| Formula | Space group | Functional | Result |
|---|---|---|---|
| Zr5Al | P-62m | r²SCAN | mean Bader basin volume (Zr) 21.9 Å³; mean Bader basin volume (Al) 23.3 Å³ |
| Mn2Au4Zn3 | C2/m | r²SCAN | mean Bader basin volume (Mn) 11.5 Å³; mean Bader basin volume (Au) 20.6 Å³; mean Bader basin volume (Zn) 12.5 Å³ |
| antiperovskite Mn3CuN | Pm-3m, cubic | r²SCAN | mean Bader basin volume (Mn) 11.6 Å³; mean Bader basin volume (Cu) 16.7 Å³; mean Bader basin volume (N) 9.6 Å³ |
| TiFe6Al | P4/mmm, tetragonal | r²SCAN | mean Bader basin volume (Ti) 9.7 Å³; mean Bader basin volume (Fe) 13.7 Å³; mean Bader basin volume (Al) 7.2 Å³ |
| Mg2NiCr3S8 | R-3m, rhombohedral | r²SCAN | mean Bader basin volume (Mg) 6.4 Å³; mean Bader basin volume (Ni) 10.0 Å³; mean Bader basin volume (Cr) 9.7 Å³; mean Bader basin volume (S) 25.8 Å³ |
| V6O7F5 | Pm | r2SCAN+U | mean Bader basin volume (V) 7.9 Å³; mean Bader basin volume (O) 12.6 Å³; mean Bader basin volume (F) 11.6 Å³ |
| Bi3CuS5 | C2/m, monoclinic | r²SCAN | mean Bader basin volume (Bi) 23.2 Å³; mean Bader basin volume (Cu) 14.5 Å³; mean Bader basin volume (S) 26.8 Å³ |
| Sr3CuPtO6 | C2/c, monoclinic | r²SCAN | mean Bader basin volume (Sr) 16.1 Å³; mean Bader basin volume (Cu) 11.7 Å³; mean Bader basin volume (Pt) 12.0 Å³; mean Bader basin volume (O) 13.3 Å³ |
| Y4PTe2Se | P2/m, monoclinic | r2SCAN+rVV10 | mean Bader basin volume (Y) 16.3 Å³; mean Bader basin volume (P) 31.6 Å³; mean Bader basin volume (Te) 39.7 Å³; mean Bader basin volume (Se) 31.8 Å³ |
| SrNiAgGe2 | I-4m2, tetragonal | r²SCAN | mean Bader basin volume (Sr) 18.2 Å³; mean Bader basin volume (Ni) 16.4 Å³; mean Bader basin volume (Ag) 20.0 Å³; mean Bader basin volume (Ge) 21.4 Å³ |
| C14H13AgClN5O4 | P2_1/m, monoclinic | r2SCAN+rVV10 | mean Bader basin volume (Ag) 21.9 Å³; mean Bader basin volume (C) 9.8 Å³; mean Bader basin volume (O) 16.5 Å³; mean Bader basin volume (N) 15.4 Å³; mean Bader basin volume (H) 5.9 Å³; mean Bader basin volume (Cl) 5.5 Å³ |
| Sc3HfTi2N6 | C2/m, monoclinic | r²SCAN | mean Bader basin volume (Sc) 8.6 Å³; mean Bader basin volume (Hf) 10.3 Å³; mean Bader basin volume (Ti) 8.1 Å³; mean Bader basin volume (N) 12.7 Å³ |
| ZrCo2Pt | P4/mmm, tetragonal | r²SCAN | mean Bader basin volume (Zr) 11.9 Å³; mean Bader basin volume (Co) 12.7 Å³; mean Bader basin volume (Pt) 19.8 Å³ |
| Sn5F12 | P2_1/c, monoclinic | r²SCAN | mean Bader basin volume (Sn) 19.9 Å³; mean Bader basin volume (F) 15.3 Å³ |
| C14H26Cu2N4O10 | P-1, triclinic | r2SCAN+rVV10 | mean Bader basin volume (N) 12.5 Å³; mean Bader basin volume (H) 5.0 Å³; mean Bader basin volume (Cu) 9.6 Å³; mean Bader basin volume (C) 8.4 Å³; mean Bader basin volume (O) 15.9 Å³ |
| Zr4AsTe5 | C2/m, monoclinic | r2SCAN+rVV10 | mean Bader basin volume (Zr) 15.2 Å³; mean Bader basin volume (As) 26.7 Å³; mean Bader basin volume (Te) 37.0 Å³ |
| Remeika phase La3Ru4Sn13 | - | r²SCAN | mean Bader basin volume (La) 22.6 Å³; mean Bader basin volume (Ru) 20.9 Å³; mean Bader basin volume (Sn) 24.9 Å³ |
| Cu3Zn2Al2 | R-3m, rhombohedral | r²SCAN | mean Bader basin volume (Cu) 17.0 Å³; mean Bader basin volume (Zn) 13.3 Å³; mean Bader basin volume (Al) 9.5 Å³ |
| MgNiAl3 | P2_1/m, monoclinic | r²SCAN | mean Bader basin volume (Mg) 7.4 Å³; mean Bader basin volume (Ni) 30.5 Å³; mean Bader basin volume (Al) 14.4 Å³ |
| Ti5GaTe2 | I4/mcm, tetragonal | r²SCAN | mean Bader basin volume (Ti) 12.7 Å³; mean Bader basin volume (Ga) 20.5 Å³; mean Bader basin volume (Te) 28.2 Å³ |
| Cs2TlCu2Cl6 | C2/m | r2SCAN+U+rVV10 | mean Bader basin volume (Cs) 39.5 Å³; mean Bader basin volume (Tl) 24.0 Å³; mean Bader basin volume (Cu) 14.8 Å³; mean Bader basin volume (Cl) 31.9 Å³ |
| Co3Ga16 | Ccce, orthorhombic | r²SCAN | mean Bader basin volume (Co) 13.2 Å³; mean Bader basin volume (Ga) 16.0 Å³ |
| BaCrAsO6 | P312, trigonal | r2SCAN+U | mean Bader basin volume (Ba) 25.1 Å³; mean Bader basin volume (Cr) 6.3 Å³; mean Bader basin volume (As) 6.0 Å³; mean Bader basin volume (O) 14.1 Å³ |
| Cu2Au5Zn5 | C2/m, monoclinic | r²SCAN | mean Bader basin volume (Cu) 11.9 Å³; mean Bader basin volume (Au) 19.4 Å³; mean Bader basin volume (Zn) 11.8 Å³ |
| Pr2Ni7 | R-3m, rhombohedral | r²SCAN | mean Bader basin volume (Pr) 18.4 Å³; mean Bader basin volume (Ni) 13.5 Å³ |
| Ag3Au | Pmmn, orthorhombic | r²SCAN | mean Bader basin volume (Ag) 16.5 Å³; mean Bader basin volume (Au) 20.0 Å³ |
| SrFeAlO4 | I-4, tetragonal | r2SCAN+U | mean Bader basin volume (Sr) 18.2 Å³; mean Bader basin volume (Fe) 9.4 Å³; mean Bader basin volume (Al) 3.6 Å³; mean Bader basin volume (O) 18.2 Å³ |
| ZrS2 | I4/m, tetragonal | r2SCAN+rVV10 | mean Bader basin volume (Zr) 12.4 Å³; mean Bader basin volume (S) 30.0 Å³ |
| Er3Os | Pnma, orthorhombic | r²SCAN | mean Bader basin volume (Er) 21.6 Å³; mean Bader basin volume (Os) 36.6 Å³ |
| La2MgCo2 | P4/mbm | r²SCAN | mean Bader basin volume (La) 25.1 Å³; mean Bader basin volume (Mg) 18.2 Å³; mean Bader basin volume (Co) 25.7 Å³ |
| RbCoRuCl6 | C2, monoclinic | r2SCAN+U+rVV10 | mean Bader basin volume (Rb) 28.4 Å³; mean Bader basin volume (Co) 10.5 Å³; mean Bader basin volume (Ru) 13.4 Å³; mean Bader basin volume (Cl) 28.8 Å³ |
| Y4Rh3Ag | P4/mmm | r²SCAN | mean Bader basin volume (Y) 15.2 Å³; mean Bader basin volume (Rh) 26.2 Å³; mean Bader basin volume (Ag) 28.0 Å³ |